Computed values

OFR2 gives Ni₃Fe₈Mn (#47) a DOS within ~0.4 eV of EF of 0.872 states/eV per atom, a spin polarisation in the vicinity of the Fermi level of -50.18 % and a highest spin magnetic moment among all atomic sites of 3.328 Bohr magnetons.
HSE06 predicts that Sr4Se3 (R-3m) has a V/N of 34.8 A^3/atom.